Calculated properties

SrPbAsBr (Pmm2) by PBE+D3 (remark: doubtful: the gap is so narrow that the bands may be inverted) → electron effective mass 0.72 m_e
S3Cl2 (P21/c) by SevenNet-l3i5+D3(BJ) (machine-learned potential) → average volume per atom 22.9 Å³ per atom